[HSE06] K₂BaCd₂Te₄ (C2/m), (010) surface, 9.2 Å film (remark: doubtful: it includes the strain energy of another functional's geometry): surface formation energy = 0.4 J m⁻²
[WC] NbIr (P4/mmm), (101) surface, 11.4 Å film (remark: doubtful: it includes the strain energy of another functional's geometry): surface formation energy = 2.5 J m⁻²
[PBEsol] CaNi4Sn2 (I4/mcm), (101) surface, 5.4 Å film: surface formation energy = 1.3 J m⁻²
[HSE06] Ti3C2O (C2/m), (010) surface, 9.1 Å film (remark: doubtful: it includes the strain energy of another functional's geometry): surface formation energy = 2.6 J m⁻²
[r2SCAN] WMoC (P-3m1), (10-10) surface, 7.9 Å film: surface formation energy = 3.1 J m⁻²
[MEAM (force field)] Fe₃CoNi₆ (P2₁/m), (010) surface, 4.0 Å film: surface formation energy = 1.9 J m⁻²
[HSE06] Cd5ZnTe6 (P31m), (10-10) surface, 13.6 Å film: surface formation energy = 0.2 J m⁻²
[PBEsol] MgCd2S3 (Cmc21), (100) surface, 6.1 Å film: surface formation energy = 0.5 J m⁻²
[HSE12s] W₂NiB₂ (Immm), (010) surface, 9.1 Å film (remark: doubtful: it includes the strain energy of another functional's geometry): surface formation energy = 3.5 J m⁻²
[HSE06] Pd2AuBi (Fm-3m), (110) surface, 7.0 Å film (remark: doubtful: it includes the strain energy of another functional's geometry): surface formation energy = 0.8 J m⁻²
[HISS] In₄GaAsSb₄ (Imm2), (100) surface, 9.0 Å film (remark: doubtful: it includes the strain energy of another functional's geometry): surface formation energy = 0.5 J m⁻²
[PBEsol] LaCN₂F (P2₁/m), (110) surface, 12.6 Å film: surface formation energy = 0.5 J m⁻²
[r2SCAN+SOC] Ti3RhPt2 (P4/mmm), (101) surface, 10.9 Å film (remark: doubtful: it includes the strain energy of another functional's geometry): surface formation energy = 2.3 J m⁻²
[PET-MAD-S 1.6 (machine-learned potential)] BaTiS4 (C2/c), (001) surface, 5.6 Å film: surface formation energy = 0.2 J m⁻²
[PET-MAD-S 1.6 (machine-learned potential)] AuGa (P6₃/mmc), (11-20) surface, 9.6 Å film: surface formation energy = 0.8 J m⁻²
[PET-OMat-S (machine-learned potential)] SrAl2 (P6/mmm), (11-20) surface, 9.3 Å film: surface formation energy = 1.0 J m⁻²